Simulation summary

With DFT (r2SCAN), we obtain for Cd at the Al position (CdAl) (next to 8 Al, 2 Sc and 2 Ti) in Al6ScTi (space group P4/mmm, tetragonal) (1/24 substitution) a lattice constant a of 4.033 Å, a unit cell dimension c of 8.068 Å, an average nearest-neighbor distance at the 12-coordinate dopant site of 2.884 Å and a relative variation of the volume per atom of 0.982 %.

With hybrid DFT (HSE06), we obtain for Ti at the Ba position (TiBa) (9-fold site) in orthorhombic barium silicide (1/8 substitution) a calculated max. energy gap near EF of 0.991 eV, a calculated energy of the lowest unoccupied state relative to the highest occupied state of 0.991 eV, a total spin magnetic moment of the cell of 2 μ_B and a highest spin moment of any atom of 1.719 μ_B. Measurements on undoped BaSi2 (orthorhombic BaSi2 type, Pnma) find a band gap of 1.3 eV (300 K, indirect).

Calculations on the (110) surface of NbNi2Al (space group P4/mmm) (5.9 Å film) with hybrid DFT (HSE06) (remark: doubtful: it includes the strain energy of another functional's geometry) yield a specific surface energy of 2.12 J m-2.

Calculations on the neutral Hf vacancy (VHf) (site 3 of 3) in Co4Hf5Pd (space group P4/mmm, tetragonal) (40-atom supercell, referenced to the pure elements) with DFT (r2SCAN) yield a ΔEf of 2.50 eV.

With DFT (r2SCAN), we obtain for neutral Y on the Zn site (YZn) in InS3YZn (space group Cmcm, orthorhombic) (36-site supercell) (remark: doubtful: two programs disagree under PBEsol) a total spin magnetic moment of the cell of 1 μ_B.

Calculations on the neutral Sr vacancy (VSr) in ordered SrAg2In1.5Al0.5 (space group P-4m2, tetragonal) (30-site supercell) with hybrid DFT (HSE06) yield a DOS within ~0.4 eV of EF of 0.416 states/eV per atom.

With PBEsol+D3(BJ)-ATM, we obtain for AuV (space group P2_1/m, monoclinic) a DOS within ~0.2 eV of EF of 0.749 states/eV per atom and an average band velocity magnitude at EF of 3.275 10⁵ m/s.

With DFT (r2SCAN), we obtain for Mg at the Ti position (MgTi) in L12 Pt3Ti (space group Pm-3m, cubic) (1/8 substitution) (remark: doubtful) a substitution energy of 0.07 eV.

With hybrid DFT (HSE06), we obtain for the neutral Ni vacancy (VNi) in Ni4ScZn (space group F-43m, cubic) (24-atom supercell, referenced to the pure elements) (remark: doubtful: it includes the strain energy of another functional's geometry) a ΔEf of 1.41 eV.

Calculations on F4OPu4S3 (space group I-42m, tetragonal) with DFT (r2SCAN) yield a net spin moment of 1.67 μ_B/atom.

With HSE12s, we obtain for SiTiZr(001) surface (space group I4/mmm, tetragonal) (7.3 Å slab) a DOS within ~0.2 eV of EF of 0.783 states/eV per atom.

With HSEsol+SOC, we obtain for Cu2InSn (space group Pmc21) a cell volume per atom of 17.4 Å^3/atom.